Simulation summary

NaTaMoO6 (No. 1)
functional: r2SCAN+U
ΔEf: -2.5 eV atom⁻¹

MgZn2Al3Sb3Te3 (No. 31)
functional: r2SCAN
ΔEf: -0.5 eV atom⁻¹